DFT-HSE06 gives a silicon monovacancy near the interface of HfO₂ with the (001) face of silicon (4.6 Å into the Si from interface 1, the upper (001) face of Si against HfO2, at a site bonded to 4 Si, Fermi level at the VBM of Si, against Si) (remark: one site in one model; the defect moves or rebonds away from this site; not converged with the cell's size; not checked against measurements) a formation energy for a defect charge of -1 of 3.34 eV.
harmonic transition-state theory on RPBE//rev-vdW-DF2 gives WCl₅(a) + AlH₃Cl(a) → WHCl₅(a) + AlH₂Cl(a) on a W(110) surface (remark: a pose with a barely broken bond is lower; the barrier may be far too high, as the path may not begin at the reactant's lowest pose; only an estimate, as no saddle converged) a log10 of the reverse rate constant in s⁻¹ at 300 °C, per site at unit coverages of 2.7.
ωB97M-V//PBE0-D3(BJ) gives the gas-phase reaction SnCl2(NCMe) → SnCl2 + MeCN (NCMe: acetonitrile) (remark: not checked against measurements) a ΔH_diss(298 K) of the bond of 57.8 kJ/mol, a ΔGr at 298 K and 1 bar of 21 kJ/mol, a ΔGr at 500 K and 1 bar of -7 kJ/mol and a ΔGr at 700 K and 1 bar of -35 kJ/mol.
ωB97M-V//ωB97X-D3(BJ) predicts that dissociative electron ionization of gaseous (TaCl₅)2 to TaCl₅⁺, neutral TaCl₅ and 2 electrons (remark: not checked against measurements) has a thermochemical reaction threshold ΔE(0 K) of 11.05 eV.
PBE0-D3(BJ)//ωB97X-D3(BJ) gives the gas-phase ion-pair formation e⁻ + MoCl3(OEt) → MoCl2(OEt)⁺ + Cl⁻ + e⁻ (remark: not checked against measurements) a thermochemical reaction threshold ΔE(0 K) of 7.74 eV.
DFT-r2SCAN gives P21/c monoclinic ZrO₂ with cation-site Nb (12.5%) and anion-site N (6.25%) (zero stress, one Zr₂₈Nb₄O₆₀N₄ special quasirandom structure (SQS)) (remark: not checked against measurements) a smallest pseudocubic lattice constant of 5.132 Å, a bpc (apc ≤ bpc ≤ cpc) of 5.198 Å and a longest pseudocubic lattice constant of 5.325 Å.
ωB97M-V/SMD//B3LYP-D4 gives the aqueous cleavage of the Si-O bond of Si(OH)F2-OSi(OH)3 (a cluster model of SiO2) by HF2⁻ (3 further explicit waters, etchant at 1 mol/L, associative path) (remark: this method missed its lab check) an electronic energy ΔE of the third reaction intermediate (adduct) measured from the separated reactants of -92.8 kJ/mol, a TS4 electronic energy relative to infinitely separated reactants (Si-O bond scission) of -89.3 kJ/mol and an electronic energy ΔE of the product complex referenced to the free reactants of -108.7 kJ/mol.
r²SCAN+rVV10 predicts that wurtzite Al0.75Sc0.25N with Si on 6.25% of the cation sites and compensating vacancies on 2.08% of the cation sites ((0001) film at -1% biaxial strain, one quasi-random Al32Sc12Si3N48 cell) has an ECN(N) of 3.6 and a mean bond length around N of 1.904 Å.
HSE06-D3(BJ)//r²SCAN+rVV10 predicts that the reaction [C4H7O2]* + Mo(CO)6 → [C4H7O2]Mo(CO)5* + CO at a full inhibitor layer of butanoic acid (bound by nPrCOOH + OH* → C4H7O2* + H2O; 3.4 per nm²), less one molecule per cell, on amorphous SiO₂ with 4.1 OH/nm² (supercell area of 1.45 nm²) (remark: not checked against measurements; one patch of a glass that a learned potential made; the slab has a lower form) has a ΔE, separated reactants → adsorbed products of 0.35 eV and a reaction energy from the separated reactants to the separated products of 0.38 eV.
rev-vdW-DF2//r²SCAN+rVV10 predicts that the reaction Ru(tmm)(CO)3 → Ru(tmm)(CO)2* + CO* (Ru(tmm)(CO)3 = tricarbonyl(trimethylenemethane)ruthenium) at a full inhibitor layer of 2,2,6,6-tetramethyl-3,5-heptanedione (enol) (bound by Hthd → C11H19O2* + ½ H2; 1.3 per nm²) on bare Cu(111) (1.48 nm² cell) (remark: not checked against measurements; the inhibitors move aside, over an unknown barrier; the top may be a constrained point on the way into the layer) has an apparent activation energy relative to the separated reactants of 0.41 eV and a ΔETS, inhibited minus uninhibited surface, each at its best site of 0.47 eV.
ωB97M-V/SMD//B3LYP-D4 with no outer waters predicts that Cr(OH)₂(H₂O)₄⁺ (aq) (geometry: octahedral, multiplicity: 4) has a WBI(Cr–OH) of 0.64, a lowest Cr–O(H2O) WBI of 0.23 and a max. WBI(Cr–OH2) of 0.30.
harmonic transition-state theory on RPBE//rev-vdW-DF2 gives the elementary step CH₃OH* + F* ⟶ CH₃O* + HF* on F-precovered Mo(110) at 7.1 F per nm² (A = 1.12 nm²) (remark: the layer rearranges into a higher form than its reference, and a lower one may exist; an adsorbed state may be short-lived) a log10 of the reverse rate constant in s⁻¹ at 300 °C, per site at unit coverages of 12.6.
DFT-r2SCAN predicts that In-site-doped InP (F-43m) with 7.3×10²⁰ Si atoms per cm³ (3.7% of that sublattice) (periodic dopant array, charge state q = 0, cell fixed to the undoped r2SCAN+rVV10 lattice, no SOC) (remark: the same calculation in HSE06 missed its lab check; the sampled k-points may miss some valleys) has an optical band gap widening (undoped host, same electron concentration, jellium background) of 1.021 eV, an optical effective mass for the same electron doping modelled by a uniform neutralising background instead of dopants of 0.276 m_e and a bare plasma energy of the jellium-doped host at the same electron density of 1.91 eV.
r²SCAN ΔSCF gives an O atom (neighbours Ga at 1.95 Å (which has 5 O), Zn at 2.02 Å (5 O), Zn at 2.04 Å (4 O), In at 2.25 Å (5 O)) in amorphous InGaZnO4 (cooled at 270 K/ps) (defect-free, quenched sample 5) (remark: not checked against measurements; a learned potential made the glass) an O 1s chemical shift in binding energy, referenced to the average of all O sites in the defect-free film of -0.17 eV.
r²SCAN+rVV10 + spin-orbit coupling predicts that substitutional defect Sc_Mo in an unsupported 2H-MoTe₂ sheet one monolayer thick (remark: such values missed their lab check) has a (0/-) charge transition level above the VBM of 0.48 eV, a (0/-) charge transition level below the CBM of 0.56 eV, a vacuum-referenced (0/-1) charge transition level of -4.47 eV, a (-/2-) charge transition level above the VBM of 1.14 eV, a (-/2-) charge transition level below the CBM of -0.10 eV and a vacuum-referenced (-1/-2) charge transition level of -3.80 eV.
LAK on r²SCAN geometries gives a Zn atom (bonded to 5 O at 2.02 to 2.28 Å) in amorphous ternary oxide containing indium and zinc in a mole ratio of 1 to 5 (undefected host, quenched structure no. 2) (remark: such values missed their lab check; a learned potential made the glass) a ⁶⁷Zn NQCC (C_Q) of 17.3 MHz.
r²SCAN-D4/SMD//B3LYP-D4 predicts that Ge-H bond oxidation by H₂O₂ in water (SiGe cluster model Ge(GeH₃)₂(SiH₃)-H) (single-step oxidation in 1 M etchant, 3 extra water molecules treated explicitly) (remark: this method missed its lab check; the change with temperature is unreliable; B3LYP-D4 and ωB97M-V disagree, so the saddle may be misplaced; ωB97M-V's barriers for Ge and SiGe are far above those from measured etch rates) has a log10 of the Eyring rate constant per bond (s⁻¹) at 80 °C and 1 M etchant of -0.9.
DFT-PBEsol gives Co_3/θ-TaN(0001):NH (1 ML, on the next N sites) (lowest-lying isomer found, unreacted with the support) (remark: the same calculation in r2SCAN+rVV10 missed its lab check; an idealized termination) a binding energy per atom relative to isolated adatoms (positive = bound) of 0.70 eV, an energy per metal atom referenced to the bulk phase of the metal of 1.51 eV and a binding energy per atom relative to free atoms (positive = bound) of 4.31 eV.
rev-vdW-DF2 gives AlH₃(N(CH₃)₃)* → AlH₂(N(CH₃)₃)* + H* on Al-terminated RuAl(100) an Al–H distance in the transition state, breaking bond of 3.76 Å, a magnitude of the imaginary frequency at the transition state in the rigid-slab approximation of 232 cm^-1, a net charge on the adsorbate at the saddle point (Bader partitioning) of -0.64 e and a zero-point vibrational energy correction to the forward reaction barrier of -0.10 eV.
DFT-r2SCAN predicts that an O atom (bonded to 1 In and 3 Zn; 2.81 Å from the defect) at interstitial H (charge -1; as a hydroxyl; nearest metals Zn at 2.3 Å, Zn at 2.3 Å, Zn at 2.4 Å, Zn at 2.5 Å and Zn at 2.7 Å) in amorphous ternary oxide containing indium and zinc in a mole ratio of 1 to 3 (remark: such values missed their lab check; a learned potential made the glass; it may ionize in a larger cell; metals trap two of the electrons, and in HSE06 such forms are almost never as stable as charge +1; includes a lasting rearrangement of the glass; the sign means little, as η is near 1) has a NQCC C_Q for ¹⁷O of -2.80 MHz and a quadrupole asymmetry parameter η of 0.94.
PBE0-D3(BJ) predicts that the gas-phase reaction AgEt → AgH + C2H4 (remark: not checked against measurements) has a one-step enthalpic barrier at 298 K of 225.6 kJ/mol and an entropy of activation at 298 K and 1 bar (one step) of -6 J/(mol K).
r²SCAN+rVV10 gives initially clean amorphous Al₂O₃ with 5.4 O atoms per nm² each replaced by 2 Cl (cell area 1.11 nm²) (remark: a rebuilt layer, which a real surface needn't reach; from a provisional projection; one patch of a glass that a learned potential made) an average Cl–Al ICOHP of added Cl bonded to 1 Al of -6.76 eV and an ICOBI_avg (Cl–Al) for added Cl with 1 Cl–Al bonds of 0.80.
DD-PBE0 + transition-state theory with r²SCAN prefactors gives O-vacancy defect in an a-In-Ga-O film composition of In:Ga = 2:1 (atomic) (site mean) (remark: a learned potential made the glass; not checked against measurements) a common logarithm of the vacancy jump frequency in s⁻¹ over the lowest barrier, charge state +2, at 100 °C of 5.5, a common logarithm of the vacancy jump frequency in s⁻¹ over the lowest barrier, charge state +2, at 250 °C of 7.6 and a common logarithm of the vacancy jump frequency in s⁻¹ over the lowest barrier, charge state +2, at 400 °C of 8.7.
PBEsol on r²SCAN geometries predicts that As substituting for O at the I2 intrinsic stacking fault on (0001) in zinc oxide (space group P6₃mc) (net charge -1 e) (remark: not checked against measurements) has a dopant segregation energy at the site closest to the fault plane, taken from the side of the polar fault with the lower dopant energy, negative values meaning segregation is favored of -0.048 eV.